Simulation summary

Formula  Symmetry  Case  Method  Ionization potential (IP) [eV]
Rb2Te5 (110)  C2/m, #12  20.2 Å thin film  sX-LDA  3.92